First-principles data

Calculations on the band of the rock of CH3 bonded to N (mixed with the bend of CH bonded to two C and Hf; the 3rd highest in wavenumber of 3 such; 4 modes per cell) at the reacting site after the step O-H* + HfCp(NMe2)3 → O-Hf(C5H5)(NMe2)2* + HNMe2 on OH-terminated α-cristobalite SiO2(101) with 4.9 single Si-OH groups per nm² (1.6 nm² per periodic cell) with r2SCAN+rVV10 (remark: the product may have lower forms) yield a relative contribution of the named vibration to the band of 67 %. Calculations on the band of the wag of CH2 bonded to two C (one mode per cell) at the reacting site after the step Si-H* + Si(nPr)Cl3 → Si-Si(nPr)Cl2* + HCl on H/Si(100)-(2×1) at 1 ML coverage (one H on each dimerized Si) (1.2 nm² per periodic cell) with r2SCAN+rVV10 (remark: the product may have lower forms) yield a relative contribution of the named vibration to the band of 62 %.